Simulation summary

When HfZr4In (space group P2/m) is calculated with TM, the calculated VBM–CBM gap is 0.00 eV.
We ran r²SCAN on the (100) surface of ScSnTe (space group P4/nmm) (10.1 Å film) and found that its calculated VBM–CBM gap is 0.00 eV.
When the (010) SnGaAg₂Sr surface (space group Imm2) (6.7 Å thick film) is calculated with GGA-PBEsol, the calculated VBM–CBM gap is 0.00 eV.
When Li4S3OH4 (space group Pm) is calculated with HSE, the calculated VBM–CBM gap is 4.33 eV.